{"formula": "Sb5AlN3P3", "sg": "P3m1", "case": "on the lattice of In5AlN3P3", "xc": "LAK", "N(E) within ~0.4 eV of E_F [states/eV per atom]": 0.325}
{"formula": "Pd₂SO", "sg": "Fmmm", "xc": "SCAN+rVV10", "N(E) within ~0.4 eV of E_F [states/eV per atom]": 0.211}
{"formula": "Si", "sg": "Cmmm", "xc": "WC", "N(E) within ~0.4 eV of E_F [states/eV per atom]": 0.365}
{"formula": "NiGe₂", "sg": "Pnnm", "xc": "GGA-PBEsol", "N(E) within ~0.4 eV of E_F [states/eV per atom]": 0.385, "polycrystalline shear modulus in the Voigt-Reuss-Hill approximation [GPa]": 58.73, "Hill Young's modulus E_H [GPa]": 152.1, "maximum phonon frequency at Γ (simulation cell) [1/cm]": 278.5, "ν (Hill average)": 0.295, "aggregate compressional wave velocity V_P [km/s]": 5.193}
{"formula": "Ge4As7N", "sg": "R3", "case": "on the lattice of Si4As7N", "xc": "GGA-PBEsol", "N(E) within ~0.4 eV of E_F [states/eV per atom]": 0.261}
{"formula": "InAl₅N₄P₂", "sg": "P3m1", "case": "keeping the GaAl₅N₄P₂ lattice", "xc": "DFT-LDA", "N(E) within ~0.4 eV of E_F [states/eV per atom]": 0.147}
{"formula": "Ge₄S₂Se₅Te", "sg": "P3m1", "xc": "rVV10", "N(E) within ~0.4 eV of E_F [states/eV per atom]": 0.416}
{"formula": "Co₂NiIn₃", "sg": "P4/mmm", "xc": "PBEsol+SOC", "N(E) within ~0.4 eV of E_F [states/eV per atom]": 0.743, "largest local magnetic moment (spin contribution) [μ_B]": 0.634, "maximum magnitude of the site-projected orbital moment [μ_B]": 0.041}
{"formula": "IrPt₃Si₈", "sg": "Pm3̄m", "xc": "r²SCAN", "N(E) within ~0.4 eV of E_F [states/eV per atom]": 0.134}
{"formula": "NiPt2Cu2Ga", "sg": "P2/m", "xc": "optB86b-vdW", "N(E) within ~0.4 eV of E_F [states/eV per atom]": 0.516}
{"formula": "RuCu2", "sg": "Cmcm", "xc": "GGA-PBEsol", "N(E) within ~0.4 eV of E_F [states/eV per atom]": 0.992, "polycrystalline shear modulus in the Voigt-Reuss-Hill approximation [GPa]": 62.31, "Hill Young's modulus E_H [GPa]": 169.8, "directionally averaged bare plasma frequency [eV]": 3.951, "mean ρ_0 × λ over crystal directions [10⁻¹⁶ Ω m²]": 9.336, "ν (Hill average)": 0.362}
{"formula": "Zr₂Zn₂Al₃In", "sg": "Fmmm", "xc": "DFT-LDA", "N(E) within ~0.4 eV of E_F [states/eV per atom]": 0.268}
{"formula": "ZrNi₂Cu₃", "sg": "Cmmm", "xc": "r²SCAN", "N(E) within ~0.4 eV of E_F [states/eV per atom]": 0.579}
{"formula": "L12 PtNi₃", "xc": "HSEsol", "N(E) within ~0.4 eV of E_F [states/eV per atom]": 0.491, "spin polarization around the Fermi energy [%]": -54.39, "largest local magnetic moment (spin contribution) [μ_B]": 0.949}
{"formula": "Al3N2As", "sg": "P3m1", "case": "on the lattice of Al3N2P", "xc": "vdW-DF3-opt2", "N(E) within ~0.4 eV of E_F [states/eV per atom]": 0.146}
{"formula": "Sc₂BiSbSe₂", "sg": "P4mm", "xc": "r²SCAN", "N(E) within ~0.4 eV of E_F [states/eV per atom]": 0.461, "maximum phonon frequency at Γ (simulation cell) [1/cm]": 234.4, "ΔH_mix relative to ScSbSe (P4/nmm) and ScBiSe (P4/nmm) [meV/atom]": 2.630}